Computed values

Within PBE, an ultrathin sheet of ordered Hf$_{0.5}$Ti$_{0.5}$Se$_2$ (remark: doubtful) is found to have an electron work function of 5.27 eV.
Within PBE, an ultrathin sheet of ordered MoS$_{1.5}$Se$_{0.5}$ (with the lattice vectors of Sn$_2$S$_3$Se) (remark: doubtful) is found to have an electron work function of 5.43 eV.
A sheet of CoWS2Br2 was studied in LDA (remark: doubtful), where its electron work function equals 5.15 eV.
Within vdW-DF-C09, an ultrathin sheet of TiSSe (with the lattice vectors of MoSSe) is found to have an electron work function of 5.85 eV.